Calculated properties

[HSE06 on r2SCAN geometries] amorphous InGaZnO4 of low density (4.75 g/cm³), Ga atom (bonded to 5 O at 1.84 to 2.08 Å), defect-free, quenched sample 7 (remark: such values missed their lab check; a learned potential made the glass): C_Q(⁷¹Ga) = 15.1 MHz